Calculated properties

When melt-quenched amorphous Ge–Si–Sb–Se (8 at.% Ge, 8 at.% Si, 17 at.% Sb and 67 at.% Se) is calculated with a learned potential, the mean coordination is 2.519. We ran r2SCAN+rVV10 on amorphous Si68C22O10 at 2.239 g/cm³ (remark: a learned potential made the glass) and found that its mean coordination is 3.647. When melt-quenched amorphous As–Sb–Se (9 at.% As, 23 at.% Sb and 68 at.% Se) is calculated with a learned potential (remark: the network and its density may be an artifact of the potential), the mean coordination is 2.446. We ran r2SCAN+rVV10 on melt-quenched amorphous Sb–Te–Se–S (24 at.% Sb, 26 at.% Te, 22 at.% Se and 28 at.% S) and found that its mean coordination is 2.320. We ran r2SCAN+rVV10 on melt-quenched amorphous As–Sb–Se (14 at.% As, 16 at.% Sb and 70 at.% Se) and found that its mean coordination is 2.320. We ran r2SCAN+rVV10 on amorphous As16Sb16S53Se15 and found that its mean coordination is 2.345 and its formation energy is -0.085 eV/atom. When amorphous Sb9Se91 is calculated with r2SCAN+rVV10, the mean coordination is 2.094 and the formation energy is 0.025 eV/atom. We ran r2SCAN+rVV10 on amorphous Sb27Se38Te35 and found that its mean coordination is 2.425.